Simulation summary

With ωB97M-V//ωB97X-D3(BJ), we obtain for the gas-phase protolysis Ru(MeCp)2 + CH3OH → Ru(CH3O)(MeCp) + MeCpH (MeCpH: 1-methylcyclopentadiene) (remark: this method missed its lab check on transition metals' reaction enthalpies) a molar reaction enthalpy ΔrH at T = 298 K of 256.7 kJ mol⁻¹, a reaction free energy ΔG at 100 °C and 1 bar of 239.5 kJ mol⁻¹, a reaction free energy ΔG at 200 °C and 1 bar of 235.5 kJ mol⁻¹, a reaction free energy ΔG at 300 °C and 1 bar of 231.7 kJ mol⁻¹ and a reaction free energy ΔG at 400 °C and 1 bar of 228.1 kJ mol⁻¹.

Calculations on the homogeneous gas reaction in which HfI4 and SiCl4 swap ligands to yield HfClI3 and SiCl3I with ωB97M-V//ωB97X-D3(BJ) (remark: not checked against measurements) yield a molar reaction enthalpy ΔrH at T = 298 K of 3.5 kJ mol⁻¹, a reaction free energy ΔG at 100 °C and 1 bar of -7.8 kJ mol⁻¹, a reaction free energy ΔG at 200 °C and 1 bar of -10.9 kJ mol⁻¹, a reaction free energy ΔG at 300 °C and 1 bar of -14.0 kJ mol⁻¹ and a reaction free energy ΔG at 400 °C and 1 bar of -17.1 kJ mol⁻¹.

With r2SCAN-D4//ωB97X-D3(BJ), we obtain for the gas-phase reaction Zr(N(CH3)2)4 + Si(NH2)4 → Zr(N(CH3)2)3(NH2) + Si(NH2)3(N(CH3)2) (second reactant: a molecular model of an amino group; surface modeled: silicon nitride) (remark: not checked against measurements) a molar reaction enthalpy ΔrH at T = 298 K of 10.8 kJ mol⁻¹.

With r2SCAN-D4//ωB97X-D3(BJ), we obtain for the gas-phase abstraction SiH(N(CH3)2)3 + Cl → SiH(N(CH2)(CH3))(N(CH3)2)2 + HCl a molar reaction enthalpy ΔrH at T = 298 K of -66.1 kJ mol⁻¹.

With PW6B95-D3(BJ)//ωB97X-D3(BJ), we obtain for the protonolysis reaction B(CH3)2(NH2)(g) + NH3(g) → B(CH3)(NH2)2(g) + CH4(g) a molar reaction enthalpy ΔrH at T = 298 K of -92.8 kJ mol⁻¹.

Calculations on the gas-phase reaction Hf(MeCp)2(CH3)2 + Si(O)(OSiH3)2 → Hf(OSi(OSiH3)2(cyclo[C(CH3)CHCHCHCH]))(MeCp)(CH3)2 (second reactant: a molecular model of a silanone, which is an Si=O; surface modeled: silica) with PBE0-D3(BJ)//ωB97X-D3(BJ) (remark: not checked against measurements) yield a molar reaction enthalpy ΔrH at T = 298 K of -228.4 kJ mol⁻¹.

With PW6B95-D3(BJ)//ωB97X-D3(BJ) (ωB97X-V for some structures), we obtain for the gas-phase oxidative addition Ru(C6H6) + HBr → RuH(C6H6)Br (remark: the same calculation in ωB97M-V missed its lab check on transition metals' reaction enthalpies) a molar reaction enthalpy ΔrH at T = 298 K of -240.3 kJ mol⁻¹.

Calculations on the gas-phase reaction CH2CNCCH → CHCNC + CH2 with ωB97M(2)//PBE0-D3(BJ) (remark: not checked against measurements) yield an enthalpy change for the reaction at 298 K of 396.5 kJ mol⁻¹.

Calculations on the protonolysis reaction SiH(CH3)3(g) + CH3CH2OH(g) → Si(CH3)3(OCH2CH3)(g) + H2(g) with ωB97M-V//ωB97X-D3(BJ) yield a molar reaction enthalpy ΔrH at T = 298 K of -99.3 kJ mol⁻¹, a reaction free energy ΔG at 100 °C and 1 bar of -83.7 kJ mol⁻¹, a reaction free energy ΔG at 200 °C and 1 bar of -79.2 kJ mol⁻¹, a reaction free energy ΔG at 300 °C and 1 bar of -74.8 kJ mol⁻¹ and a reaction free energy ΔG at 400 °C and 1 bar of -70.6 kJ mol⁻¹.

Calculations on the gas-phase protolysis NiCl2 + H2O2 → Ni(OOH)Cl + HCl with CCSD(T)//ωB97X-D3(BJ) (remark: the same calculation in ωB97M-V missed its lab check on transition metals' reaction enthalpies; a large T1 diagnostic) yield a molar reaction enthalpy ΔrH at T = 298 K of 36.4 kJ mol⁻¹.

Calculations on the protonolysis reaction SnCl3F(g) + HF(g) → SnCl2F2(g) + HCl(g) with PBE0-D3(BJ)//ωB97X-D3(BJ) yield a molar reaction enthalpy ΔrH at T = 298 K of 36.8 kJ mol⁻¹.

Calculations on the homogeneous gas reaction in which Nb(CH3)3F2 and Al(CH3)3 swap ligands to yield Nb(CH3)4F and Al(CH3)2F with r2SCAN-D4//ωB97X-D3(BJ) (remark: not checked against measurements) yield a molar reaction enthalpy ΔrH at T = 298 K of 43.0 kJ mol⁻¹.

Calculations on the homogeneous gas reaction in which NbF5 and Ga(CH3)3 swap ligands to yield Nb(CH3)F4 and Ga(CH3)2F with PBE0-D3(BJ)//ωB97X-D3(BJ) (remark: not checked against measurements) yield a molar reaction enthalpy ΔrH at T = 298 K of 27.6 kJ mol⁻¹.

Calculations on the gas-phase abstraction Ti(CH3)2Cp2 + NH2 → Ti(CH2)(CH3)Cp2 + NH3 with PBE0-D3(BJ)//ωB97X-D3(BJ) (remark: the same calculation in ωB97M-V missed its lab check on transition metals' reaction enthalpies) yield a molar reaction enthalpy ΔrH at T = 298 K of -44.7 kJ mol⁻¹.

With r2SCAN-D4//ωB97X-D3(BJ), we obtain for the formation of MoH(C6H6)(OH)(CO)2 from Mo(C6H6)(CO)2 and H2O by gas-phase oxidative addition (remark: the same calculation in ωB97M-V missed its lab check on transition metals' reaction enthalpies; the path may end in a higher isomer of the product) a molar reaction enthalpy ΔrH at T = 298 K of -58.9 kJ mol⁻¹.

With CCSD(T)//ωB97X-D3(BJ), we obtain for gas-phase protolytic ligand exchange between Al(CH3)2Cl and (CH3)3CNH2 forming Al((CH3)3CNH)(CH3)Cl and CH4 a molar reaction enthalpy ΔrH at T = 298 K of -96.7 kJ mol⁻¹.

With CCSD(T)//ωB97X-D3(BJ), we obtain for the homogeneous gas reaction in which SiCl2(CH2CH3)2 and Zn(C2H5)2 swap ligands to yield SiCl(CH2CH3)3 and Zn(C2H5)Cl (remark: not checked against measurements) a molar reaction enthalpy ΔrH at T = 298 K of -65.2 kJ mol⁻¹.

With r2SCAN-D4//ωB97X-D3(BJ), we obtain for the protonolysis reaction Sn(CH3)4(g) + HCOOH(g) → Sn(HCOO)(CH3)3(g) + CH4(g) a molar reaction enthalpy ΔrH at T = 298 K of -102.2 kJ mol⁻¹.

With PW6B95-D3(BJ)//ωB97X-D3(BJ), we obtain for the reaction of gaseous Al(CH3)F2 with Al(CH3)3 to give two molecules of Al(CH3)2F (remark: not checked against measurements) a molar reaction enthalpy ΔrH at T = 298 K of -14.1 kJ mol⁻¹.

Calculations on the gas-phase ligand exchange Ti(CH3)Cl3 + AlH(CH3)2 → TiH(CH3)Cl2 + Al(CH3)2Cl with PBE0-D3(BJ)//ωB97X-D3(BJ) (remark: not checked against measurements) yield a molar reaction enthalpy ΔrH at T = 298 K of 20.8 kJ mol⁻¹.

With PBE0-D3(BJ)//ωB97X-D3(BJ), we obtain for the protonolysis reaction TiI4(g) + CH3SH(g) → Ti(CH3S)I3(g) + HI(g) (remark: the same calculation in ωB97M-V missed its lab check on transition metals' reaction enthalpies) a molar reaction enthalpy ΔrH at T = 298 K of 34.8 kJ mol⁻¹.

With CCSD(T)//ωB97X-D3(BJ), we obtain for the protonolysis reaction TiF4(g) + CH3CH2OH(g) → Ti(CH3CH2O)F3(g) + HF(g) (remark: the same calculation in ωB97M-V missed its lab check on transition metals' reaction enthalpies) a molar reaction enthalpy ΔrH at T = 298 K of 8.2 kJ mol⁻¹.

With PBE0-D3(BJ)//ωB97X-D3(BJ), we obtain for the gas-phase abstraction Cu(Me-amd) + H → Cu(CH3NC(CH2)NCH3) + H2 (Me-amd: N,N'-dimethylacetamidinate) (remark: the same calculation in ωB97M-V missed its lab check on transition metals' reaction enthalpies) a molar reaction enthalpy ΔrH at T = 298 K of -26.5 kJ mol⁻¹.

Calculations on the gas-phase protolysis BCl(CH3)2 + HCl → BCl2CH3 + CH4 with CCSD(T)//ωB97X-D3(BJ) yield a molar reaction enthalpy ΔrH at T = 298 K of -77.1 kJ mol⁻¹.